DFT results

LDA on r2SCAN geometries run on hexagonal SiC (silicon carbide) (P6_3mc), (4,2) single Shockley-type stacking fault on (0001), 6H polytype, Zhdanov notation read towards the Si face, 2% biaxial tensile strain in the plane finished: electron potential energy discontinuity at the fault, positive if higher on the cation-face side = -0.002 eV
PBEsol on r2SCAN geometries run on hexagonal CdS (cadmium sulfide) (P6_3mc), I3 stacking fault, also called T2, on the (0001) plane finished: electron potential energy discontinuity at the fault, positive if higher on the cation-face side = -0.068 eV
LDA on r2SCAN geometries run on cubic GaN (gallium nitride) (F-43m), three-layer twin on (111), two-interface total finished: electron potential energy discontinuity at the fault, positive if higher on the cation-face side = 0.160 eV
HSE06 on r2SCAN geometries run on cubic ZnS (zinc sulfide) (F-43m), (111) CTB, rotation twin, +3% strain along the plane normal (tension positive), mechanical work at that constant stress taken into account finished: electron potential energy discontinuity at the fault, positive if higher on the cation-face side = 0.012 eV
LDA on r2SCAN geometries run on cubic BN (boron nitride) (F-43m), (111) CTB, ortho-twin finished: electron potential energy discontinuity at the fault, positive if higher on the cation-face side = 0.035 eV
PBEsol on r2SCAN geometries run on cubic InAs (indium arsenide) (F-43m), four-layer ABAB-stacked (hexagonal) inclusion on (111), two-interface total finished: electron potential energy discontinuity at the fault, positive if higher on the cation-face side = 0.034 eV
PBEsol on r2SCAN geometries run on cubic GaSb (gallium antimonide) (F-43m), (111) CTB, rotational twin, 2% biaxial compressive strain in-plane finished: electron potential energy discontinuity at the fault, positive if higher on the cation-face side = -0.014 eV
PBEsol on r2SCAN geometries run on cubic ZnSe (zinc selenide) (F-43m), three-layer twin on (111), two-interface total finished: electron potential energy discontinuity at the fault, positive if higher on the cation-face side = 0.009 eV
PBEsol on r2SCAN geometries run on cubic ZnTe (zinc telluride) (F-43m), (111) CTB, rotational twin, 2% biaxial compressive strain in-plane finished: electron potential energy discontinuity at the fault, positive if higher on the cation-face side = -0.015 eV
PBEsol on r2SCAN geometries run on cubic InSb (indium antimonide) (F-43m), intrinsic SF on (111), ε_zz = −3% (z ∥ plane normal), enthalpy at the corresponding fixed σ_zz finished: electron potential energy discontinuity at the fault, positive if higher on the cation-face side = -0.001 eV
PBEsol on r2SCAN geometries run on GaAs (P63mc), I1 stacking fault on (0001) finished: electron potential energy discontinuity at the fault, positive if higher on the cation-face side = 0.002 eV
PBEsol on r2SCAN geometries run on hexagonal InN (indium nitride) (P6_3mc), (0001) intrinsic stacking fault with ...ABABCBCB... stacking, normal strain of +3% across the plane (positive = tensile), σ_⊥ held at the resulting value and its work included finished: electron potential energy discontinuity at the fault, positive if higher on the cation-face side = -0.061 eV
PBEsol on r2SCAN geometries run on cubic AlAs (aluminum arsenide) (F-43m), (111) CTB, ortho-twin finished: electron potential energy discontinuity at the fault, positive if higher on the cation-face side = 0.024 eV
LDA on r2SCAN geometries run on cubic BAs (boron arsenide) (F-43m), intrinsic SF on (111), ε_∥ = −2% (biaxial, in-plane, tension positive) finished: electron potential energy discontinuity at the fault, positive if higher on the cation-face side = -0.044 eV